Computed values

gaseous ZrCl(NH2)3 | PBE0-D3(BJ) | r(Zr-Cl) between the central atom and the ligand: 2.391 Å | r(Zr-N) between the central atom and the ligand: 2.024 Å | IAO charge on the central Zr: 1.46 e | Bader partial charge on the Zr centre: 2.45 e
Mo(110) (clean surface), reaction MoCl5 → MoCl4* + Cl* at a full inhibitor layer of isopropanol (bound by iPrOH → C3H7O* + ½ H2; 3.9 per nm²), less one molecule per cell,, 1.54 nm² surface unit cell | optB88-vdW//r²SCAN+rVV10 (remark: not checked against measurements; an unconfirmed saddle; the inhibitors move aside, over an unknown barrier) | ΔE_TS (vs. separated reactants): -5.74 eV
silicon (100) surface in the 2×1 reconstruction with one chlorine atom bonded to each dimer atom, C atom (in C7H6O; bonded to H, O and C, and to Si of the surface) of reacted benzaldehyde (inserted into a surface Si-Si bond), surface coverage 0.85 nm⁻² | r²SCAN on r²SCAN+rVV10 geometries (remark: other products may be lower) | Bader charge on C in the ground state: -0.14 e | final-state Bader charge of C, including the core-hole charge: -0.88 e | extra electrons in the adsorbate's Bader volumes with the core hole relative to the ground state (overestimate of charge transfer): 0.36
amorphous silicon oxycarbide with 9% C and no H (modelled as Si42C10O64), one CO molecule, at one cell's lowest site, centred 3.41 Å from the nearest atom of the undisturbed glass, closest contact O to O 3.17 Å | r²SCAN+rVV10 (remark: not checked against measurements; the glass is a bond-switching model; for the intact gas, which may also react with the glass) | E_sol (vs. free gas, < 0 if bound): -0.35 eV | change in zero-point energy on dissolution: 0.03 eV
SiO2 on (110)-oriented Si0.75Ge0.25 strained to match the silicon lattice, O atom (bonded to 2 Si at 1.64 Å with an angle of 149°; 2.5 Å from the defect's centre; 2.9 Å into the amorphous SiO2 from the interface) at an O vacancy (charge 0; 0.9 Å into the amorphous SiO2 from the interface) in a stack | hybrid DFT (HSE06) (remark: one small model of the interface) | net charge on O from ground-state IAO population analysis: -0.91 e
appearance of F⁺ from gaseous InF2 under electron impact (co-products: InF + 2 e⁻) | B2GP-PLYP-D3(BJ)//ωB97X-D3(BJ) (remark: not checked against measurements) | E_th (thermochemical, 0 K): 19.83 eV
amorphous indium gallium zinc oxide with an atomic ratio of In:Ga:Zn = 1:1:2, O atom (bonded to 1 In, 1 Ga and 1 Zn; 3.11 Å from the defect) at an O vacancy holding one H (charge +1; as H on metal; the missing O was bonded to 1 In, 1 Ga and 2 Zn; nearest metals In at 2.0 Å, Zn at 2.3 Å, Zn at 2.4 Å, Ga at 2.7 Å and Zn at 3.5 Å) | DFT (r2SCAN) (remark: not checked against measurements; a learned potential made the glass; includes a lasting rearrangement of the glass; without the cell's charged background, about 0.2 eV higher per unit of positive charge; with the core hole its sign may differ) | initial-state contribution to the O 1s binding energy shift from the average over O atoms in the defect-free film: 0.17 eV | initial-state ΔBE(O 1s) vs. the same atom without the defect: -0.19 eV
the reaction CH3CH2C* → CH3CHC* + H* on Ni(111) | r²SCAN+rVV10//rev-vdW-DF2 (remark: the same calculation in rev-vdW-DF2 missed its lab check) | activation energy from the adsorbed reactant: 0.74 eV
substitutional Ge on one Si site 5.1 Å below the Si-terminated PtSi(011) surface, axes chosen so that b < a < c | RPBE on rescaled rev-vdW-DF2 geometries (remark: the same calculation in rev-vdW-DF2 missed its lab check on pure metals) | substitution energy of Ge for Si relative to bulk Ge and bulk Si: 0.49 eV
GaN (wurtzite), La content 33.3% of cation sites, (0001) film, -1% epitaxial strain, one Ga32La16N48 SQS supercell | DFT (PBEsol) (remark: the same calculation in r2SCAN+rVV10 missed its lab check) | high-frequency dielectric constant perpendicular to the c axis: 7.60 | high-frequency dielectric constant parallel to the c axis: 7.64
free-standing rutile (P42/mnm) SnO2(101) slab with 6 cation layers, 1 added O (peroxo) per side per 27 Å² cell | r²SCAN+rVV10 (remark: not checked against measurements) | in-plane surface stress τ in the direction of the 4.75 Å cell vector (positive in tension): 1.31 N/m | surface stress component perpendicular to the 4.75 Å axis (positive in tension): 1.01 N/m | shear surface stress abs(f_12) (axis 1 along the 4.75 Å lattice vector): 0.00 N/m
3-hexyne adsorbed on hydroxylated α-Al2O3(0001), with 15.3 bridging OH per nm², adsorbed as the whole molecule, 0.73 per square nanometre | rev-vdW-DF2//r²SCAN+rVV10 (remark: not checked against measurements) | adsorption energy E_ads (negative = exothermic): -0.68 eV
W(110) (clean surface), reaction [S]* + Ru(tmm)(CO)3 → [S]Ru(tmm)(CO)2* + CO (Ru(tmm)(CO)3 = tricarbonyl(trimethylenemethane)ruthenium) at a full inhibitor layer of butanethiol (bound by BuSH → C4H9* + S* + ½ H2; 2.7 per nm²), less one molecule per cell,, at a gas pressure of 10 Pa, in a 1.48 nm² simulation cell | transition-state theory on optB88-vdW//r²SCAN+rVV10 (remark: not checked against measurements; a lower path may exist; an upper limit; assumes that the by-product leaves freely; from a constrained structure, not a true saddle; other bonds change too; the final products' energy is unknown; the top may be a constrained point on the way into the layer; with estimated vibrations) | log10 of the site-normalised net rate (s⁻¹) at 150 °C, parallel reactions not considered: -21.4 | log10 of the site-normalised net rate (s⁻¹) at 250 °C, parallel reactions not considered: -14.7 | log10 of the site-normalised net rate (s⁻¹) at 350 °C, parallel reactions not considered: -10.2
freestanding (210)-oriented brookite (Pbca) TiO2 film 4 cation layers thick, indices based on a 9.2 × 5.4 × 5.1 Å unit cell, bare surfaces | r²SCAN on r²SCAN+rVV10 geometries (remark: not checked against measurements) | surface energy σ (mean of both faces): 0.91 J m⁻² | absolute vacuum-level difference between the two surfaces: 0.01 eV
O substituting for N in a stack of orthorhombic Hf0.5Zr0.5O2 sandwiched between TiN(111) electrodes, electrode site coordinated to 6 Ti, 3.5 Å in from interface 1, density per area 6.3×10¹³ cm⁻² | DFT (r2SCAN) (remark: one site in one model; not checked against measurements) | E_f at the electrode's E_F (O2 and N2 molecule references): -1.79 eV
fluorinated monoclinic ZrO2(-111), with 18.0 F per nm², ligand transfer F* + AlCl(CH3)2 → CH3* + AlFCl(CH3), which hands CH3 to a top Zr atom (originally bonded to 5 F and 3 O), 1.33 nm² cell | transition-state theory on HSE06-D3(BJ)//r²SCAN+rVV10 (remark: r2SCAN+rVV10 missed its lab check on barriers; a higher saddle may lie on the way; a lower path may exist; the barrier may be largely the molecule's release from another site; the products lie above the transition state; the starting site has a lower form; the surface is metastable, as it has a lower form) | log10 of the rate in s⁻¹ at which a free site reacts over the barrier with the gas at 1 Torr, 350 °C: 1.0 | log10 of the surface reaction rate constant in s⁻¹ at 150 °C, from the adsorbed state: -3.0 | log10 of the surface reaction rate constant in s⁻¹ at 250 °C, from the adsorbed state: -0.2 | log10 of the surface reaction rate constant in s⁻¹ at 350 °C, from the adsorbed state: 1.7